Computed values

* CH₂CH_ad on the RhAl(110) facet terminated by both Al and Rh in the presence of 15.8 preadsorbed aluminum atoms per nm², in-plane cell area 1.01 nm²: r²SCAN+rVV10//rev-vdW-DF2 (remark: the same calculation in rev-vdW-DF2 missed its lab check on clean surfaces; the surface itself rearranges) formation energy (against CH4(g) and H2(g)) 2.49 eV, change in adsorption energy from the clean surface (positive if weaker) 0.33 eV